First-principles data

With r²SCAN, we obtain for MgCd4Zn3O8 (Pm) (-2.4% uniaxial strain along [001]) a hole mass (harmonic mean over directions) of 0.493 m_e, an energy relative to the unstrained cell of 2.021 meV/atom and a uniaxial stress, positive in tension of -1.810 GPa.
With LDA, we obtain for SnPb4STe4 (R3m) (remark: doubtful) a hole mass (harmonic mean over directions) of 0.080 m_e.
Calculations on tetragonal calcium bismuth tantalum oxide Ca<sub>2</sub>BiTaO<sub>6</sub> (#87) (under 8 GPa pressure) with r²SCAN yield a hole mass (harmonic mean over directions) of 0.451 m_e.
Calculations on orthorhombic GeSi<sub>5</sub> (#51) (-2.4% uniaxial deformation along [010]) with GLLB-SC yield a hole mass (harmonic mean over directions) of 0.219 m_e.
Calculations on trigonal Al<sub>4</sub>As<sub>5</sub>Ga<sub>2</sub>P (#156) with GGA-PBEsol yield a hole mass (harmonic mean over directions) of 0.212 m_e, a shear modulus (Hill average) of 40.61 GPa, a Young's modulus (Hill average) of 102.9 GPa, an elastic constant C11 of 133.8 GPa and an elastic constant C12 of 50.49 GPa.
With GGA-PBE, we obtain for rhombohedral lead zirconium titanium oxide Pb<sub>2</sub>ZrTiO<sub>6</sub> (#160) ((0001) biaxial strain, ε<sub>∥</sub> = +1%, ε<sub>⊥</sub> = 0) a hole mass (harmonic mean over directions) of 0.734 m_e, an energy relative to the unstrained cell of 2.551 meV/atom and a mean in-plane stress, positive in tension of 2.878 GPa.
With rev-vdW-DF2, we obtain for Ga2SeS (P-6m2) (-1.2% biaxial strain in the (0001) plane) a hole mass (harmonic mean over directions) of 0.324 m_e, an energy relative to the unstrained cell of 2.798 meV/atom and a mean in-plane stress, positive in tension of -1.503 GPa.
Calculations on rhombohedral sodium indium oxide NaInO<sub>2</sub> (#166) with GGA-PBEsol (remark: doubtful) yield a hole mass (harmonic mean over directions) of 1.442 m_e.
Calculations on PX-phase O<sub>3</sub>PbTi (under biaxial strain of +2% in the (110) plane) with GGA-PBEsol yield a hole mass (harmonic mean over directions) of 1.097 m_e, an energy relative to the unstrained cell of 5.691 meV/atom and a mean in-plane stress, positive in tension of 3.280 GPa.
Calculations on monoclinic Pb<sub>3</sub>S<sub>2</sub>SeSn<sub>3</sub>Te<sub>3</sub> (#8) with GLLB-SC yield a hole mass (harmonic mean over directions) of 0.134 m_e.
Calculations on YSc4In2N7 (R3m) with GGA-PBEsol yield a hole mass (harmonic mean over directions) of 0.398 m_e.
With r2SCAN+rVV10, we obtain for trigonal ordered HfS<sub>1.5</sub>Se<sub>0.5</sub> (#156) a hole mass (harmonic mean over directions) of 0.329 m_e.
With GGA-PBE, we obtain for an ultrathin sheet of Mo<sub>2</sub>S<sub>7</sub>SeW<sub>2</sub> (biaxial strain ε<sub>∥</sub> = +1%) a hole mass (harmonic mean over directions) of 2.532 m_e, an energy relative to the unstrained cell of 2.695 meV/atom and a mean in-plane stress, positive in tension of 1.588 N/m.
With r2SCAN+rVV10, we obtain for tetragonal BiClO (#129) a hole mass (harmonic mean over directions) of 1.046 m_e.
Calculations on monoclinic yttrium scandium tantalum oxide YScTa<sub>2</sub>O<sub>8</sub> (#3) (-0.75% uniaxial deformation along [100]) with LDA (remark: doubtful) yield a hole mass (harmonic mean over directions) of 2.086 m_e.
Calculations on tetragonal ordered Sr<sub>0.5</sub>Ba<sub>0.5</sub>F<sub>2</sub> (#123) with PW91 (remark: doubtful) yield a hole mass (harmonic mean over directions) of 3.189 m_e.